{"formula": "(101)-oriented alpha-cristobalite SiO2 with 4.9 Q3 Si-OH surface sites per nm²", "case": "band of the O-H stretch of OH bonded to Ru and Si (one mode per cell) at the reacting site after the step O-Ru(C5H5)* + HCOOH → O-Ru(O2CH)* + CpH (earlier: RuCp2 binds at O-H and loses Cp as CpH), 1.6 nm² cell", "xc": "PBEsol", "remark": "the product may have lower forms", "⟨d⟩ of the stretching bonds [angstrom]": 0.975}